With PET-MAD-S 1.6 (machine-learned potential), we obtain for AlB2-type TaB2 (P6/mmm) (+3.38% shear strain between [11-20] and [1-100]) an E_strain of 6.533 meV per atom and a stress in shear of 6.777 GPa.

With DFT (PBEsol), we obtain for hexagonal ordered Li3P0.5As0.5 (#187) (+4.5% biaxial strain in the (10-10) plane) an electron band mass of 0.31 m_e.

Calculations on Ti4VC2N3 (R3m) with DFT (PBEsol) yield a DOS within ~0.2 eV of EF of 0.393 states/eV per atom.

Calculations on ZrO2 (Pca21) with DFT (PBEsol) yield a mh* (harmonic average over directions) of 1.918 m_e.

Calculations on α-HgI2 (#137) with DFT (LDA) yield a K0 of 18 GPa. Experiment gives it a bulk modulus of 14.83 GPa (tetragonal, 293 K, isothermal, Hill average from single-crystal constants, ultrasonic pulse).

Calculations on monoclinic CoGe2Pd (#4) with revPBE (remark: doubtful: it includes the strain energy of another functional's geometry) yield a formation energy per atom of -0.16 eV per atom.

With MS2, we obtain for HfNbN2 (C2/m) (on the lattice of HfZrN2) a computed VBM–CBM gap of 0.00 eV.

Calculations on trigonal NiRu2 (#164) with DFT (r2SCAN) yield a DOS within ~0.2 eV of EF of 1.359 states/eV per atom.